According to r2SCAN+rVV10 with HSE06 band edges, hexagonal Ti$_2$AlC(0001) on B1 NaI(100) (remark: this method failed a lab check: a barrier's change between two metals on one substrate) has an n-type barrier height of 0.245 eV and a p-type barrier height of 4.22 eV.

At the r2SCAN+rVV10 level, orthorhombic TlI(010) deposited on tetragonal ZrO$_2$(100) shows a work of interfacial separation of 0.654 J m⁻², a minimum atom–atom distance between film and substrate of 2.74 Å and a dipole potential step across the interface of 0.263 eV.